{"formula": "Au(111)/Nb2O5(110) (B-type pentoxide type)", "xc": "r²SCAN+rVV10", "remark": "this method failed a lab check: a work of adhesion's change between two substrates", "ideal work of separation (W_sep) [J/m²]": 0.680, "work of adhesion (limited to the metal's work of cohesion) [J/m²]": 0.682, "contact angle [degrees]": 116}
{"formula": "Tl(0001) on N-ended Ta2N(−12−11) (ε-Fe2N structure)", "xc": "r²SCAN+rVV10", "ideal work of separation (W_sep) [J/m²]": 1.42, "work of adhesion (limited to the metal's work of cohesion) [J/m²]": 0.938, "contact angle [degrees]": 0, "vertical distance across the interface [Å]": 1.81}
{"formula": "Pnma LaYO3(100) on I-42d MgGeP2(001), fit 2", "xc": "r²SCAN+rVV10", "separation work [J/m²]": 1.35, "minimum interfacial distance [Å]": 1.65, "interfacial dipole [eV]": -1.80}
{"formula": "perovskite GdGaO3(100)/cubic MgS(100)", "xc": "r²SCAN+rVV10", "separation work [J/m²]": 0.863, "minimum interfacial distance [Å]": 2.08, "interfacial dipole [eV]": -0.255}
{"formula": "bcc Mo(100)/fcc Cu(100), coincidence cell 4", "xc": "r²SCAN+rVV10", "separation work [J/m²]": 3.67, "minimum interfacial distance [Å]": 2.43, "work function of Mo minus that of Cu [eV]": -0.796}
{"formula": "P6/mmm TaB2(10-12) on P63/mmc GaSe(0001)", "xc": "r²SCAN+rVV10", "remark": "this method failed a lab check: work of separation", "separation work [J/m²]": 0.983}
{"formula": "double perovskite Ca3WO6(001)/tetragonal HfO2(001)", "xc": "r²SCAN+rVV10", "separation work [J/m²]": 1.84, "minimum interfacial distance [Å]": 2.03, "interfacial dipole [eV]": -2.55}
{"formula": "tetragonal MnIr(112)/cubic Laves phase PrPt2(110)", "xc": "r²SCAN+rVV10", "separation work [J/m²]": 4.17, "minimum interfacial distance [Å]": 2.64, "work function of MnIr minus that of PrPt2 [eV]": 0.753}